Formula, Space group, System, Theory, Remark, Result
Ca₂PbS₃, "Cmcm, #63", carriers: both, HSE06 hybrid DFT, -, HSE06 minimum direct VB1–VB2 splitting near the VBM 0.00 eV
FeRhO3, C2/m, -, r2SCAN+U, -, maximum atomic magnetic moment μ_max 3.65 Bohr magnetons; magnetisation μ_0M 0.00 T; energy of the lowest non-ferromagnetic order relative to the ferromagnetic state -191 meV per magnetic atom
SeO2, P42/mbc, -, the Bethe-Salpeter equation (on r2SCAN's bands), -, Bethe-Salpeter binding energy E_b of the first singlet exciton 1.147 eV; energy offset ΔE of the lowest optically bright exciton from the lowest singlet state 16 meV; energy spacing from the lowest singlet exciton (S_1) to the first nondark one 16 meV; total oscillator strength per unit volume of the lowest-energy bright exciton 3.80 per nm³; polarization-maximized oscillator strength of the lowest bright excitonic transition 11.4 per nm³; singlet–triplet energy gap ΔE_ST 638.0 meV
KO₈Re₂Tl, "P-1, #2", -, r2SCAN meta-GGA, -, atomic volume 17.6 A^3/atom
Cu₆SbSn, "P-6m2, #187", -, "r2SCAN, at 300 K with vibrations", -, r2SCAN volume at room temperature including vibrational effects 14.57 A^3/atom
LiPtO(AsO4), P-1, -, Boltzmann equation in the hybrid HSE06, -, "off-diagonal share of the lattice thermal conductivity at room temperature in an HSE06 BTE calculation 4.48 %; κ_lat anisotropy (most conductive over least conductive direction) at room temperature in HSE06 1.6; phonon thermal conductivity κ_ph at room temperature in the direction of poorest heat conduction, calculated with HSE06 6.54 W m⁻¹ K⁻¹; mean phonon Γ/ω (HSE06, 300 K) 2.3 %; average κ_L at room temperature (HSE06, BTE) 8.73 W m⁻¹ K⁻¹"
β-B₂HfO₅, -, (011)-oriented surface, r2SCAN meta-GGA, -, surface energy per unit area 1.13 J/m²
CoFe2TeSe2, Pmmn, -, r2SCAN meta-GGA, -, mass density 5.36 g cm⁻³; formation energy ΔE_cp relative to the most competing phases 50 meV atom⁻¹; cohesive energy per atom 3.84 eV atom⁻¹
Al₃Ge₂ReRu₂, "P4mm, #99", -, "Meep, on r2SCAN", -, contrast for dense lines and spaces on the mask 95.7 %; mask's best-focus shift between two pitches 5.0 nm
RuBe2Si, F-43m, -, r2SCAN meta-GGA, -, heat of formation -0.11 eV atom⁻¹
layered lithium chromite, -, -, "derived from harmonic phonons (r2SCAN+U, with PBEsol+U's Born charges)", -, r2SCAN+U lattice heat capacity per unit volume at 298 K in the harmonic approximation 3.46 MJ/(m³·K)
As₃Ga₃Ir₄Se₆, "R-3, #148", -, "r2SCAN+rVV10 with the gap of HSE06, with independent particles", -, n_max at 1550 nm 4.08
In3AsP2, Imm2, "wavelength: 670, thickness: 2000, diameter: 20, bias: 3, gap: HSE06, bands: semilocal, hole mobility: 500", "a photodiode's simulation (drift-diffusion from r2SCAN and HSE06, with an input set by hand)", with an input set by hand, photodiode cut-off frequency 48.53 GHz; photodiode quantum efficiency (QE) at 670 nm 100 %; bandwidth-efficiency product 48.53 GHz; saturation current density J_sat 4050.9 A/cm²
HfKN₃ORbTa, "Pbca, #61", -, r2SCAN meta-GGA, -, heat of formation -1.58 eV atom⁻¹
ScHfN2, R-3m, -, DFT (PBEsol), -, ρ(300 K) with SOC for 8 nm × 8 nm wire 23.9 μΩ·cm
Al4SbAs3, P-43m, -, G0W0 with spin-orbit coupling, -, calculated band gap 1.57 eV